[RPBE] Br migration along the Σ5 (310)[001] symmetric tilt grain boundary in fcc Rh (remark: the same calculation in r2SCAN missed its lab check): Br_Rh–V_Rh pair migration barrier along [001] = 1.47 eV, Br_Rh–V_Rh pair migration barrier along [1-30] = 1.48 eV, migration energy of the Br interstitial or interstitialcy along [001] = 0.91 eV, migration energy of the Br interstitial or interstitialcy along [1-30] = 0.84 eV